DFT results

Within PBEsol, Lu2KRbP2O (space group I4mm) (constrained to the RbKSc2P2O lattice) is found to have a density of electronic states g(E) within roughly 0.2 eV on either side of the Fermi level of 0.195 states/eV per atom.
Ni2CrAlC (space group P4/mmm) was studied in PBEsol, where its density of electronic states g(E) within roughly 0.2 eV on either side of the Fermi level equals 0.677 states/eV per atom, its spin polarisation near the Fermi level equals -35.88 %, its shear modulus (VRH average) equals 107.8 GPa, its Young's modulus (Voigt–Reuss–Hill average) equals 278.4 GPa, its C11 equals 397.8 GPa and its C12 equals 110.1 GPa.
Sn3Ga5 (space group P4/mmm) was studied in WC, where its density of electronic states g(E) within roughly 0.2 eV on either side of the Fermi level equals 0.464 states/eV per atom.
Within PBEsol, NaCl-type InP (-1% equibiaxial strain in (001)) is found to have a density of electronic states g(E) within roughly 0.2 eV on either side of the Fermi level of 0.515 states/eV per atom, an average band velocity magnitude at E_F of 7.562 10⁵ m/s, a strain energy per atom of 2.347 meV atom⁻¹ and an avg. in-plane stress (+ = tension) of -1.881 GPa.
Within AM05, MgNi6Ga (space group P4/mmm) (on the lattice of MgPt6Ga) is found to have a density of electronic states g(E) within roughly 0.2 eV on either side of the Fermi level of 1.271 states/eV per atom, a spin polarisation near the Fermi level of -68.32 % and a highest spin magnetic moment among all atomic sites of 0.457 μ_B.
Within PBEsol, Ni2CaSb2 (space group I4/mmm) is found to have a density of electronic states g(E) within roughly 0.2 eV on either side of the Fermi level of 0.475 states/eV per atom.
V2CSb (space group P63/mmc) was studied in v2-sregTM, where its density of electronic states g(E) within roughly 0.2 eV on either side of the Fermi level equals 0.968 states/eV per atom.
Within HSE06, Ni2Pd3Ba (space group P6/mmm) is found to have a density of electronic states g(E) within roughly 0.2 eV on either side of the Fermi level of 0.603 states/eV per atom.
Within r2SCAN, Ga3AsBi2 (space group P4/mmm) is found to have a density of electronic states g(E) within roughly 0.2 eV on either side of the Fermi level of 0.426 states/eV per atom.
IrCo3Ti2 (space group R-3m) was studied in MS-B86bl, where its density of electronic states g(E) within roughly 0.2 eV on either side of the Fermi level equals 1.316 states/eV per atom.
Within LDA, AgNb4 (space group I4/m) is found to have a density of electronic states g(E) within roughly 0.2 eV on either side of the Fermi level of 0.952 states/eV per atom.
Ni2PtWGe2 (space group P4mm) was studied in HSE06, where its density of electronic states g(E) within roughly 0.2 eV on either side of the Fermi level equals 0.395 states/eV per atom.
BaNbS3 (space group Pm-3m) (+1.5% biaxial strain in the (001) plane, other dimensions held) was studied in AM05, where its density of electronic states g(E) within roughly 0.2 eV on either side of the Fermi level equals 0.297 states/eV per atom, its strain energy per atom equals 6.094 meV atom⁻¹ and its avg. in-plane stress (+ = tension) equals 2.879 GPa.
Within HSEsol, FeRh4 (space group R-3m) is found to have a density of electronic states g(E) within roughly 0.2 eV on either side of the Fermi level of 0.680 states/eV per atom, a spin polarisation near the Fermi level of -12.57 % and a highest spin magnetic moment among all atomic sites of 3.471 μ_B.
Within OFR2, GaPd6Ba2As (space group R-3m) (uniaxially strained by -1.5% along [0001]) (remark: doubtful: the average over energy may be far from the value at the Fermi level itself, and can even change the other way) is found to have a density of electronic states g(E) within roughly 0.2 eV on either side of the Fermi level of 0.310 states/eV per atom.
Within r2SCAN, InAg2RhLa4 (space group R-3m) is found to have a density of electronic states g(E) within roughly 0.2 eV on either side of the Fermi level of 0.646 states/eV per atom.
Within PBEsol+SOC, B2 CoFe (space group Pm-3m) (-0.8% uniaxial strain along [001]) is found to have a density of electronic states g(E) within roughly 0.2 eV on either side of the Fermi level of 0.825 states/eV per atom, a highest spin magnetic moment among all atomic sites of 2.707 μ_B and a maximum absolute site-resolved orbital moment m_orb of 0.066 μ_B. Experimentally, unstrained CoFe (Pm-3m) has an ordered moment of 2.9 μB (for Fe, ordered alloy, neutron diffraction and magnetometer).
Within PBEsol, Ti2CoSi2 (space group C2/m) is found to have a density of electronic states g(E) within roughly 0.2 eV on either side of the Fermi level of 0.759 states/eV per atom.
Within rev-vdW-DF2+SOC, CoMgK2H6 (space group P-3m1) is found to have a density of electronic states g(E) within roughly 0.2 eV on either side of the Fermi level of 0.305 states/eV per atom.
Within MS2, Co3NbSi2 (space group P4/mmm) (constrained to the NbCo3Ge2 lattice) is found to have a density of electronic states g(E) within roughly 0.2 eV on either side of the Fermi level of 0.499 states/eV per atom, a spin polarisation near the Fermi level of 32.79 % and a highest spin magnetic moment among all atomic sites of 0.690 μ_B.
Ni4PdAl3 (space group P4/mmm) was studied in r2SCAN, where its density of electronic states g(E) within roughly 0.2 eV on either side of the Fermi level equals 0.448 states/eV per atom.
Ga3Co2 (space group P-3m1) (uniaxially strained by +2% along [0001]) was studied in rev-vdW-DF2, where its density of electronic states g(E) within roughly 0.2 eV on either side of the Fermi level equals 0.837 states/eV per atom.
Within HSE06, CuRuSc2 (space group Fm-3m) is found to have a density of electronic states g(E) within roughly 0.2 eV on either side of the Fermi level of 0.464 states/eV per atom and an average band velocity magnitude at E_F of 6.696 10⁵ m/s.
RhCuAl4 (space group C2/m) was studied in HSE12s, where its density of electronic states g(E) within roughly 0.2 eV on either side of the Fermi level equals 0.228 states/eV per atom.
Within LDA, Ca2ScAuS6 (space group Fm-3m) (on the lattice of Ba2ScAuS6) is found to have a density of electronic states g(E) within roughly 0.2 eV on either side of the Fermi level of 0.643 states/eV per atom.
Within SG4, Ni3Si4 (space group C2/m) ((010) plane strained biaxially by +2.4%, remaining dimensions unchanged) is found to have a density of electronic states g(E) within roughly 0.2 eV on either side of the Fermi level of 0.341 states/eV per atom.
Within SCAN, InNb3 (space group Pm-3n) (-1% equibiaxial strain in (001)) is found to have a density of electronic states g(E) within roughly 0.2 eV on either side of the Fermi level of 1.407 states/eV per atom.
SnGeSe (space group P4/nmm) was studied in WC, where its density of electronic states g(E) within roughly 0.2 eV on either side of the Fermi level equals 0.334 states/eV per atom.
Cd4GeTe5 (space group R-3m) was studied in LDA, where its density of electronic states g(E) within roughly 0.2 eV on either side of the Fermi level equals 0.328 states/eV per atom.
Ti3V2N4 (space group C2/m) (at 8 GPa) was studied in HISS, where its density of electronic states g(E) within roughly 0.2 eV on either side of the Fermi level equals 0.145 states/eV per atom.
Within HSEsol, Al3Mg4AgBa2 (space group P-4m2) is found to have a density of electronic states g(E) within roughly 0.2 eV on either side of the Fermi level of 0.465 states/eV per atom.
Within WC, Al5RuSc (space group P4/mmm) is found to have a density of electronic states g(E) within roughly 0.2 eV on either side of the Fermi level of 0.373 states/eV per atom.